Simulation summary

formula & symmetry & system & functional & remark & result & experiment \\
\hline
Sc2Ti3Sn3 & P63/mcm & (10-10) surface & r²SCAN & - & surface energy 1.0 J/m² & - \\
HfVMo (011) & Imma & - & r²SCAN & - & surface energy 2.8 J/m² & - \\
Ag2NiTeO6 & R3 & temperature: 300 & Boltzmann equation in the hybrid HSE06 & - & mean lattice thermal conductivity at 300 K by the Boltzmann equation in HSE06 2.60 W/(m K); lattice thermal conductivity in its worst direction at 300 K by the Boltzmann equation in HSE06 1.12 W/(m K); ratio of the best direction's lattice thermal conductivity to the worst's at 300 K by the Boltzmann equation in HSE06 2.99; mean width of the phonons, as a share of their frequency, in HSE06 at 300 K 2.4 %; share of the lattice thermal conductivity that is tunnelling between modes in HSE06 at 300 K 8.00 % & - \\
Mg2Ni3O8 & C2/m & (100) surface, no spin & r2SCAN+U & - & ionization potential 8.5 eV & - \\
V2OF9 & P-1 & element: O & the Bethe-Salpeter equation for an X-ray absorption spectrum (on r2SCAN's bands) & - & cross-section at the first peak of the O K edge by the Bethe-Salpeter equation 1.87 Mb & - \\
Ba2Al6SnTe12 & C2 & - & r²SCAN & - & volume 35 Å³ per atom & - \\
Dy2Mn2BeB7 & Pmc21 & - & r²SCAN & - & energy of formation -0.6 eV per atom & - \\
InSn2Cl5 (310) & I4/mcm & - & r2SCAN+rVV10 & - & surface energy 0.3 J/m² & - \\
La3ThSi8 & P-4m2 & - & r²SCAN & - & density 5.63 g/cm³; energy above competing phases 14 meV/atom; cohesive energy 5.26 eV/atom; states at Fermi level 0.51 per eV per atom & - \\
Sc2TlC & R-3m & - & r²SCAN & - & density 6.83 g/cm³; energy above competing phases -1 meV/atom; cohesive energy 5.07 eV/atom; states at Fermi level 0.26 per eV per atom & - \\
Na3Au5S4 & Ccce & - & r²SCAN & - & density 7.08 g/cm³; energy above competing phases -3 meV/atom; cohesive energy 3.30 eV/atom & - \\
Li3Zr2TiRh3Sn2Ge & Imm2 & - & r2SCAN+rVV10 & - & shear modulus 73 GPa; Young's modulus 187 GPa & - \\
SrC6F & P-3m1 & - & r²SCAN & - & volume 11 Å³ per atom & - \\
LiZr2Rh2CuPbSn & R3m & temperature: 600, bands: hse06, carriers: holes, doping: 19 & perturbation theory (r2SCAN) & - & electronic permittivity, as AMSET was given it 23.7 & - \\
monoclinic ZnAs2 & - & - & r²SCAN & - & computed band gap 0.5 eV & band gap 0.9 eV (298 K) \\
Sb3AsO6 & P2_1 & gap: G0W0, wavelength: 193, period: 100, width: 30, height: 150 & r2SCAN+rVV10 with the gap of G0W0@r2SCAN, with independent particles & - & film's refractive index n at 193 nm 2.61; film's extinction coefficient k at 193 nm 1.18 & - \\
CeCmO4 & P4/mmm & - & r²SCAN & - & energy of formation -3.4 eV per atom & - \\
LiNdTe5Se & P2_1/m & - & r²SCAN & - & plasma frequency along a 8.82 eV; plasma frequency along b 8.58 eV; plasma frequency along c 0.85 eV; mean plasma frequency within the layers in r2SCAN 8.70 eV & - \\
YTa2C3 & P-3m1 & spin-orbit: if heavy & the Boltzmann equation for a metal (on r2SCAN's electron-phonon coupling, with PBEsol's spin-orbit correction) & - & phonon-limited resistivity at 300 K 32.75 μΩ cm; phonon-limited resistivity at 300 K along the best direction in r2SCAN, with any correction for spin-orbit coupling 28.16 μΩ cm; ratio of the highest to the lowest resistivity by direction in r2SCAN, with any correction for spin-orbit coupling 1.27; mean free path of electrons at 300 K in r2SCAN, with any correction for spin-orbit coupling 4.4 nm; Drude lifetime of the electrons at 300 K in r2SCAN, with any correction for spin-orbit coupling 6.1 fs; resistivity at 300 K of a square wire 8 nm wide in r2SCAN, with any correction for spin-orbit coupling 46.7 μΩ cm & - \\
CsIO3 & R3m & - & the Bethe-Salpeter equation (on r2SCAN's bands) & - & binding energy of the lowest singlet exciton by the Bethe-Salpeter equation 0.597 eV; height of the first bright exciton above the lowest singlet 0.000 meV; separation of the lowest singlet from the first that isn't dark 0.000 meV; total oscillator strength of the first bright exciton 1.82 per nm³; best-polarised oscillator strength of the first bright exciton 2.7 per nm³; height of the lowest singlet exciton above the lowest triplet 476.7 meV & - \\
SnGeAs3P (011) & P2 & - & r²SCAN & may be polar & surface energy 0.5 J/m² & - \\
Y3Ni2B2N3 & I4/mmm & spin-orbit: if heavy & r²SCAN & - & logarithmic mean energy of the phonons that couple in r2SCAN, with any correction for spin-orbit coupling 36.0 meV; London penetration depth without defects 66 nm; coherence length without defects in r2SCAN, with any correction for spin-orbit coupling 452 nm; spread of the superconducting gap over the Fermi surface in r2SCAN, with any correction for spin-orbit coupling 100 %; product of λ and the phonons' mean square energy in r2SCAN, with any correction for spin-orbit coupling 942 meV² & - \\
TiCoB (20-21) & P-62m & treated as non-magnetic & r²SCAN & - & work function 4.2 eV & - \\
Fe3Al2B2 & Cmmm & - & r²SCAN & - & energy of formation -0.3 eV per atom & - \\